zinc-blende ZnTe, substitutional B impurity at the Zn site, defects of charge +1 at 1 × 10²⁰ cm⁻³, no scattering by free electrons or holes
functional: HSE06 (partly with r2SCAN force constants) + T-matrix and Boltzmann transport
remark: the same calculation in r2SCAN missed its lab check on dopants that give free carriers; the defect's scattering is probably a little low
relative lowering of the 300 K lattice thermal conductivity: 23 %
excess thermal resistivity at room temperature: 17 m K/kW

monoclinic zirconium dioxide (P2₁/c), substitutional Fe impurity at the Zr site, defect conc. 1E20/cm3, q = -1, 5 unpaired e⁻, directional avg., excl. free-carrier scattering
functional: HSE06 (partly with r2SCAN force constants) + T-matrix and Boltzmann transport
remark: the same calculation in r2SCAN missed its lab check on dopants that give free carriers; the defect's scattering is probably a little low; leaves out scattering by the defect's spin or reorientation; the host's anharmonic force constants fit less well than usual
relative lowering of the 300 K lattice thermal conductivity: 14 %
excess thermal resistivity at room temperature: 15 m K/kW